Calculated properties

## Cu(111) (clean surface), H2 adsorbed on a full inhibitor layer of methanesulfonic acid (bound by MeSO3H → CH3SO3* + ½ H2; 5.4 per nm²), in-plane cell area 1.48 nm²
r2SCAN+rVV10 results
nearest-neighbour distance from the molecule's H to surface Cu: 1.76 angstrom
largest adsorption-induced H–H bond stretch in the molecule: 5 %
net Bader charge of the adsorbed molecule: 0.06 e

## a free-standing (100) film of 8 cation layers cut from β (C2/m) Ga2O3, indexed on a 12.2 × 3.0 × 5.8 Å cell, bare
r2SCAN+rVV10 results
remark: this method missed its lab check
Δd_1,2/d_bulk (cation layers counted from the surface, average of both surfaces): -0.1 %
Δd_2,3/d_bulk (cation layers counted from the surface, average of both surfaces): -1.1 %
Δd_3,4/d_bulk (cation layers counted from the surface, average of both surfaces): -0.1 %
Δd_4,5/d_bulk (cation layers counted from the surface, average of both surfaces): -0.5 %

## MoO₂Cl(ads) → MoOCl(ads) + O(ads) on the Mo(110) surface
r2SCAN+rVV10//rev-vdW-DF2 results
remark: this method puts whole depositions too far uphill
surface reaction energy ΔE, each adsorbate in its own cell: -0.62 eV

## NO adsorbed on Ru(10-15)
detailed balance with unit sticking on rev-vdW-DF2 results
remark: this method missed its lab check on binding energies
log10(k_des/s⁻¹) at 200 °C: -16.7
log10(k_des/s⁻¹) at 300 °C: -10.8
log10(k_des/s⁻¹) at 400 °C: -6.7

## adsorbed NO on clean InP(110), molecularly adsorbed at 0.68 per nm²
r2SCAN+rVV10 results
remark: this method missed its lab check; a bond of the surface opens
ΔE_ads (negative means binding): -0.51 eV

## baddeleyite-type hafnium dioxide, rhodium substitutional on hafnium, q = -3
r2SCAN meta-GGA results
Bader charge on a single O atom at 3.1 Å from the defect centre, the higher of 2 distinct values there: -1.23 e
q_Bader(O) averaged over 2 atoms 3.2 Å from the defect center: -1.30 e
q_Bader(Hf) averaged over 2 atoms 3.5 Å from the defect center: 2.64 e
Bader partial charge q on one oxygen atom lying 3.6 Å from the defect center: -1.36 e
q_Bader(Hf) averaged over 2 atoms 3.6 Å from the defect center: 2.63 e
Bader partial charge q on one hafnium atom lying 4.1 Å from the defect center: 2.62 e

## diamond cubic Si in Fd-3m, N on Si's site next to Zn on Si's site, charge 0, spin 1/2, about Cs symmetry, nucleus: Si with 4 Si at 2.36 to 2.38 Å, 2.36 Å from the atom with the most spin, mean of 2 alike
HSE06 hybrid DFT results
integrated spin magnetization in the atom's Voronoi volume: 0.047 electrons
N_s↑ − N_s↓ in the atom's PAW sphere: 0.002 electrons
N_p↑ − N_p↓ in the atom's PAW sphere: 0.017 electrons
atomic d spin population ρ_d (PAW sphere): 0.003 electrons

## fragmentation of adsorbed Ta(C₂H₄)Br₄ into TaBr₄ and C₂H₄ adspecies on Al-terminated Al₃Ta(110)
harmonic transition-state theory on RPBE//rev-vdW-DF2 results
200 °C forward rate constant, log10(k/s⁻¹): 7.6
300 °C forward rate constant, log10(k/s⁻¹): 8.6
400 °C forward rate constant, log10(k/s⁻¹): 9.4
log10 of the backward rate constant in site⁻¹ s⁻¹ at 300 °C and unit coverages: 1.2

## Al in Fm-3m, H-S pair (interstitial H and S off-centre on a vacant Al site), 108-site supercell, 4.40 Å apart, sharing 1 host neighbour, H beside 4 Al, S beside 4 Al
r2SCAN meta-GGA results
remark: not checked against measurements; may include binding to the vacancy beside S
binding energy of the complex (positive if association is favoured): 0.018 eV

## Si3N4, recoiling N atom, β-Si3N4 structure, on a threefold axis, bonded to 3 Si, 182-atom cell at 0 K, kicked along [-0.17 -0.01 0.19 -1], 70° from pointing at a bonded neighbour, on a line that passes 1.2 Å from the N atom 3.8 Å ahead, one trajectory after a recoil of 15.7 eV
r2SCAN meta-GGA results
remark: not checked against measurements
highest potential energy of any trajectory frame, referenced to the ideal crystal: 13.40 eV

## reaction SiH₂=NH(g) + e⁻ → SiHNH(g) + H⁺(g) + 2e⁻, parent molecule: silanimine
ωB97M-V//ωB97X-D3(BJ) results
remark: not checked against measurements
thermodynamic threshold (T = 0 K): 16.86 eV

## isolated system of one neutral helium atom and one neutral tellurium atom, lowest state found, classical two-body scattering using the repulsive portion of V(R), COM collision energy
scalar-relativistic CCSD(T) results
remark: not checked against measurements
cross section for momentum transfer at an energy of 100 eV: 1.82 Å²
cross section for momentum transfer at an energy of 300 eV: 0.918 Å²
cross section for momentum transfer at an energy of 1000 eV: 0.369 Å²
cross section for momentum transfer at an energy of 3000 eV: 0.138 Å²